Compound, System, Theory, Remark, BE(In 3d5/2) relative to E_vac of the surface prior to adsorption (single-line experimental calibration) [eV]
bare (111) surface of cubic bixbyite In2O3, "surface In atom (bonded to 4 O, and to 2 F of the adsorbate; 1.0 Å below the adsorbate-free surface's top heavy atom) beside reacted MoF6 (split into F5MoO (with O from the slab, on In) and F (on In)), θ = 0.56 nm⁻²", PBEsol ΔSCF on r²SCAN+rVV10 geometries, "its lab check passed, but had no case like this; its calibration, in a metal, may not carry over; other products may be lower", 449.71
clean InP(110), "surface In atom (bonded to 3 P, and to Ru of the adsorbate; 0.2 Å below the adsorbate-free surface's top heavy atom) beside reacted RuO4 (split into O3Ru (on In and P) and O (on In and P)), θ = 0.68 nm⁻²", HSE06 ΔSCF on r²SCAN+rVV10 geometries, "its lab check passed, but had no case like this; its calibration, in a metal, may not carry over; other products may be lower", 448.77